Crystal & Space group & Theory & Result \\
\hline
GaAl2N3 & I4/mmm & r²SCAN & a-axis length 2.900 Å; cell length c 12.32 Å; density 5.310 g/cc; mean distance to the closest neighbouring atom 2.021 Å; minimum distance from N to its nearest neighbors 2.006 Å; longest N bond length in the first coordination shell 2.088 Å \\
Hf2CrIn & No. 65 & r²SCAN & a-axis length 4.696 Å; b lattice parameter 4.697 Å; cell length c 6.881 Å; density 11.46 g/cc; mean distance to the closest neighbouring atom 2.846 Å; mean separation ⟨d⟩ between chromium and its 8 closest neighbors 2.774 Å \\